Calculated properties

mBEEF run on SnZnY₂N₄ [Pm] finished: m_e* = 0.13 m₀
SCAN run on CdCaOS [P6₃mc], [0001] axis strained uniaxially by +1% finished: m_e* = 0.29 m₀
r2SCAN meta-GGA run on ordered Zn₁.₅Cd₀.₅GaNO₂ [P1], uniaxial ε_[100] = +1.5%, ε_⊥ = 0 finished: m_e* = 0.16 m₀
GFN1-xTB (tight binding) run on W2S3Se [Cm], -1.2% biaxial strain in the (100) plane (remark: doubtful: it relaxed to a cell whose proportions differ from the given one's by over 8%) finished: m_e* = 0.62 m₀
DFT-LDA run on Al₃Ga₂Sc₃P₈ [Cmm2], (001)-plane biaxial strain: +0.8% finished: m_e* = 0.32 m₀
r2SCAN+D3(BJ) run on SbSe₂ [C2/m], (001)-plane biaxial strain: -1% finished: m_e* = 0.29 m₀
AM05 run on ScZn₂LiO₄ [Aem2] finished: m_e* = 0.48 m₀
HSE06+D3(BJ) run on C₁₄H₉I [Pnma], external pressure of 6 GPa (remark: doubtful: the cell isn't fully relaxed) finished: m_e* = 0.81 m₀
DFT-LDA run on tetragonal ZrSrO₃, external pressure of 12 GPa finished: m_e* = 0.72 m₀
rev-vdW-DF2 run on ordered InSe₀.₅S₀.₅ [P6̄m2] finished: m_e* = 0.09 m₀
WC run on CsLaSeTe [R3m] finished: m_e* = 0.58 m₀
r2SCAN meta-GGA run on La₂Si₂O₇ [Fd3̄m] finished: m_e* = 0.35 m₀
r2SCAN meta-GGA run on high-temperature WLa₂O₆, (001)-plane biaxial strain: -0.75% finished: m_e* = 1.50 m₀
HSE06 hybrid DFT run on zinc blende MgTe finished: m_e* = 0.18 m₀
r2SCAN meta-GGA run on CdPbF₄ [P4/mmm], external pressure of 5 GPa finished: m_e* = 0.47 m₀
DFT-LDA run on ZnCd₂PbSe₄ [P1] (remark: doubtful) finished: m_e* = 0.24 m₀
HSE06 hybrid DFT run on NaNCO [Cm], same cell size and shape as AgNCO finished: m_e* = 0.65 m₀
DFT (PBEsol) run on ordered Cs₀.₅K₂.₅P [P3m1], same cell size and shape as RbK₅P₂ (remark: doubtful: the gap is so narrow that the bands may be inverted) finished: m_e* = 0.15 m₀
rVV10 run on C₁₂H₂₄N₂Te₂ [P1̄] finished: m_e* = 2.77 m₀
r2SCAN meta-GGA run on CdCa₃S₄ [Pmmm] finished: m_e* = 0.29 m₀
r2SCAN meta-GGA run on BaGe₃Te₄ [Pm] finished: m_e* = 0.30 m₀
TM run on C₁₈H₁₂Br₄ [P1̄] finished: m_e* = 0.66 m₀
DFT (PBEsol) run on BiSbOSe₂ [Cmc2₁], same cell size and shape as BiSbOS₂ finished: m_e* = 0.31 m₀
DFT-LDA run on Na₂SeO₄ [Cmcm] finished: m_e* = 0.52 m₀
DFT (PBEsol) run on ReNaO₄ [I4₁/amd] finished: m_e* = 3.13 m₀
DFT (PBEsol) run on La₂UO₆ [P3̄m1] finished: m_e* = 4.62 m₀
PBEsol+D3 run on cubic InP [F4̄3m], sheared by +4.5% between the [001] and [110] axes finished: m_e* = 0.05 m₀ [measured: unstrained InP (F-43m): electron mass = 0.078 m_e (Γ valley)]
HSE06+D3 run on S [Cmcm], at 1.5 GPa finished: m_e* = 0.29 m₀
rVV10 run on C₈H₁₀N₁₄O₄ [P1̄], (001)-plane biaxial strain: +1% (remark: doubtful) finished: m_e* = 4.67 m₀
r2SCAN+rVV10 run on C₅N₄ [R3c] finished: m_e* = 2.10 m₀
r2SCAN+D3(BJ)-ATM run on Cs3VTe4 [I-43m] finished: m_e* = 1.13 m₀
r2SCAN+D3(BJ) run on CO₂ phase III, external pressure of 2 GPa finished: m_e* = 0.74 m₀